Calculated properties

orthorhombic In2CuCa [Cmcm, No. 63] by r²SCAN => resistivity–mean free path product along the worst axis 23.6 ×10⁻¹⁶ Ω m²
tetragonal Ni3MgSr2As4 [P-4m2, No. 115] by r²SCAN => resistivity–mean free path product along the worst axis 45.7 ×10⁻¹⁶ Ω m²
orthorhombic Ni2P [Pnma, No. 62] by r²SCAN => resistivity–mean free path product along the worst axis 13.9 ×10⁻¹⁶ Ω m²
orthorhombic Zn3Mg8Sr3 [Immm, No. 71] by r²SCAN => resistivity–mean free path product along the worst axis 24.9 ×10⁻¹⁶ Ω m²
monoclinic Mo8Nb2Hf [C2/m, No. 12] by r²SCAN => resistivity–mean free path product along the worst axis 12.4 ×10⁻¹⁶ Ω m²
Y8GeSi3Se4 [R-3m] by r²SCAN => resistivity–mean free path product along the worst axis 87.9 ×10⁻¹⁶ Ω m²
orthorhombic InFe2Y6 [Immm, No. 71] by r²SCAN => resistivity–mean free path product along the worst axis 64.4 ×10⁻¹⁶ Ω m², transport spin polarization P_t -1 %
YbAl2Si2O8 [P-3c1] by r²SCAN => resistivity–mean free path product along the worst axis 420 ×10⁻¹⁶ Ω m²
tetragonal AlAu2Y2 [P4/mbm, No. 127] by r²SCAN => resistivity–mean free path product along the worst axis 21.3 ×10⁻¹⁶ Ω m²
triclinic In4Ag7Mg [P-1, No. 2] by r²SCAN => resistivity–mean free path product along the worst axis 21.0 ×10⁻¹⁶ Ω m²
tetragonal GaPt2Mg [I4/mmm, No. 139] by r²SCAN => resistivity–mean free path product along the worst axis 20.1 ×10⁻¹⁶ Ω m²
rhombohedral GaNiCa2 [R3m, No. 160] by r2SCAN+rVV10 => resistivity–mean free path product along the worst axis 15.4 ×10⁻¹⁶ Ω m²
SrPd2Sb [Pnma] by r²SCAN => resistivity–mean free path product along the worst axis 47.1 ×10⁻¹⁶ Ω m²
orthorhombic Pt2Ca3Sr [Pmc21, No. 26] by r²SCAN => resistivity–mean free path product along the worst axis 38.7 ×10⁻¹⁶ Ω m²
tetragonal Ga4V2Er [I4/mmm, No. 139] by r²SCAN => resistivity–mean free path product along the worst axis 42.2 ×10⁻¹⁶ Ω m²
tetragonal Sn2Pd9Te [P4/mmm, No. 123] by r²SCAN => resistivity–mean free path product along the worst axis 44.2 ×10⁻¹⁶ Ω m²
Mg2Ir2In [Immm] by r²SCAN => resistivity–mean free path product along the worst axis 39.1 ×10⁻¹⁶ Ω m²
YScNi2Al [Imm2] by r²SCAN => resistivity–mean free path product along the worst axis 30.8 ×10⁻¹⁶ Ω m²
Sr3Os2O9 [R-3m] by r²SCAN => resistivity–mean free path product along the worst axis 472 ×10⁻¹⁶ Ω m²
orthorhombic CoFeW [Imma, No. 74] by r²SCAN => resistivity–mean free path product along the worst axis 11.3 ×10⁻¹⁶ Ω m², transport spin polarization P_t 35 %
trigonal AlGaNi4Ti2 [P-3m1, No. 164] by r²SCAN => resistivity–mean free path product along the worst axis 15.4 ×10⁻¹⁶ Ω m²
LaIr3Si2 [Imma] by r²SCAN => resistivity–mean free path product along the worst axis 42.2 ×10⁻¹⁶ Ω m²
orthorhombic CoZrSc2 [Imm2, No. 44] by r²SCAN => resistivity–mean free path product along the worst axis 33.4 ×10⁻¹⁶ Ω m²
CaIrGe2 [Immm] by r²SCAN => resistivity–mean free path product along the worst axis 51.8 ×10⁻¹⁶ Ω m²